compound	symmetry	case	method	remark	isotropic ²⁹Si hyperfine coupling a [MHz]	axial ²⁹Si hyperfine coupling b (A∥ = a + 2b) [MHz]
diamond cubic Si	Fd-3m	Ge on Si's site next to interstitial Cr, charge +1, spin 5/2, about C2v symmetry, nucleus: Si with 4 Si at 2.33 to 2.42 Å and 1 Cr at 2.47 Å, 2.47 Å from the atom with the most spin, mean of 2 alike	r2SCAN on HSE06 geometries	the isotropic part lacks core polarization	6.54	0.90